Simulation summary

Nb on W's site beside P on S's site in free-standing monolayer 2H-WS2; dielectric-dependent range-separated hybrid r²SCAN (remark: depends on the cell's size; a charge is only barely stable; such values missed their lab check); charge-state transition level (+/0) referenced to the VBM: 0.12 eV; charge-state transition level (+/0) under the CBM: 2.81 eV; (+1/0) charge transition level relative to the vacuum level: -6.32 eV
AlN, boron–hydrogen complex (B_Al–H_i), spin state with total moment 0 μB for defect charge +1 and 1 μB for defect charge 0; HSE06 (remark: one charge is never the lowest (negative U)); charge-state transition level (+/0) referenced to the VBM: 4.36 eV; charge-state transition level (+/0) under the CBM: 1.23 eV
C-type Dy2O3, boron-on-oxygen substitution; G0W0 from r²SCAN + r²SCAN relaxation energies (remark: an unsure finite-size correction; a charge may not be stable; the host's gap may be too narrow; not converged with the cell's size; not checked against measurements; 4f levels left out); charge-state transition level (4+/3+) referenced to the VBM: 2.69 eV
HfO4Si (space group I41/amd), nitrogen-on-oxygen substitution, total magnetic moment 2 μB for q = +3 and 1 μB for q = +2, metastable configuration at q = +2; DD-r²SCAN (remark: one charge is never the lowest (negative U); the same atoms are lower as another defect; the spin is unsure); charge-state transition level (3+/2+) referenced to the VBM: 2.40 eV; charge-state transition level (3+/2+) under the CBM: 6.18 eV
ordered Hf0.5Zr0.5O2 (space group Pc), lanthanum–nitrogen complex (La_Hf–N_O), atomically ordered alloy, global-minimum geometry for each charge state q; r2SCAN (remark: the pair may not be bound; its two charges lie on unlike sites or axes; not checked against measurements); charge-state transition level (0/2-) referenced to the VBM: 1.52 eV; pressure coefficient of ε(0/-2) − E_V: 12 meV/GPa; d(E_C − E_T)/dp, 0/-2 level: 1 meV/GPa
amorphous Zr2Al2O7 with one added Ag atom, cell average, taking the minimum-energy configuration from each cell; PBEsol on r²SCAN geometries (remark: not checked against measurements; a learned potential made the glass; charge or spin leaves the guest in some cells); charge-state transition level (+/-) referenced to the VBM: 2.93 eV
GaAlSb2 (space group P-4m2), Li on Ga's site, an ordered alloy; r²SCAN+rVV10 with HSE06 band edges + a hydrogenic model with r²SCAN's band mass (remark: spin-orbit coupling matters here, and is left out); charge-state transition level (0/-) referenced to the VBM: 0.02 eV; charge-state transition level (0/-) under the CBM: 1.07 eV; charge-state transition level (-/2-) referenced to the VBM: 0.09 eV; charge-state transition level (-/2-) under the CBM: 1.01 eV
monoclinic ZrO2 (space group P21/c), C on O's site next to Ga on Zr's site, in its lowest form at each charge; r2SCAN (remark: its two charges lie on unlike sites or axes; not checked against measurements); charge-state transition level (+/3-) referenced to the VBM: 2.67 eV; pressure coefficient of ε(+1/-3) − E_V: 20 meV/GPa; d(E_C − E_T)/dp, +1/-3 level: -19 meV/GPa
c-AsB, niobium-on-boron substitution; r²SCAN with HSE06 band edges (remark: less sure for a partly filled d or f shell; a charge may not be stable); charge-state transition level (2+/+) referenced to the VBM: 0.06 eV; charge-state transition level (2+/+) under the CBM: 1.76 eV; charge-state transition level (-/2-) referenced to the VBM: 1.79 eV; charge-state transition level (-/2-) under the CBM: 0.04 eV
Si, tin–carbon complex (Sn_Si–C_i), spin state with total moment 0 μB for defect charge 0 and 1 μB for defect charge -1; HSE06; charge-state transition level (0/-) referenced to the VBM: 1.07 eV; charge-state transition level (0/-) under the CBM: 0.07 eV
4H-CSi (space group P63mc), carbon–fluorine complex (C_Si–F_i), hexagonal Si site, spin moment 0 μB in charge state +1 and 1 μB in charge state 0; DD-r²SCAN (remark: one charge is never the lowest (negative U)); charge-state transition level (+/0) referenced to the VBM: 1.92 eV; charge-state transition level (+/0) under the CBM: 1.58 eV
cubic O3Y2 (space group Ia-3), antimony-on-yttrium substitution, 6-coordinate Y site, mean Y–O bond length 2.28 Å, spin-only moments 0 μB (charge +2) and 1 μB (charge +1); HSE06 (remark: one charge is never the lowest (negative U)); charge-state transition level (2+/+) referenced to the VBM: 3.66 eV; charge-state transition level (2+/+) under the CBM: 2.00 eV